Computed values

| Formula | Space group | expt. | Functional | Result |
|---|---|---|---|---|
| Au2TlSb | P-6m2 | - | r2SCAN | average volume per atom 24.0 A^3/atom |
| RbTlSb2Te4 | C2 | - | r2SCAN | high-frequency dielectric constant 10.70 |
| vacancy-ordered double perovskite Cs2HfCl6 | - | - | r2SCAN | total magnetic moment per atom 0.00 μ_B/atom |
| Pb4SBr6 | Cm | - | r2SCAN+rVV10 | total magnetic moment per atom 0.00 μ_B/atom |
| scheelite-type NaIO4 | I4_1/a | formation enthalpy -429.3 kJ/mol (298.15 K) | r2SCAN | enthalpy of formation -0.73 eV atom⁻¹ |
| Rb2MgBr4 | I4/mmm | - | r2SCAN+rVV10 | enthalpy of formation -1.88 eV atom⁻¹ |
| LiPb3 | Pm-3m | - | linear response in PBEsol | λ 1.07 |
| Nb2CAs MAX phase | - | resistivity 130 μΩ cm (211 MAX phase, 300 K) | PBEsol | ρ(300 K) 17.2 μΩ-cm |
| Pr2ScRhO6 | P2_1/c | - | r2SCAN | enthalpy of formation -3.05 eV atom⁻¹ |
| KY2CuO4 | P-3m1 | - | r2SCAN | calculated density 4.57 g/cm3; energy above the convex hull of competing phases 28 meV per atom; cohesive energy Ec 5.84 eV atom⁻¹ |
| Pa3Sb4 | I-43d | - | r2SCAN | calculated density 10.04 g/cm3; energy above the convex hull of competing phases -48 meV per atom; cohesive energy Ec 4.85 eV atom⁻¹; Fermi-level density of states 1.42 per eV per atom |
| PaTc2 | I4_1/amd | - | PET-OMat | (∂P/∂T)_V at 300 K (MLIP) 2.51 MPa/K |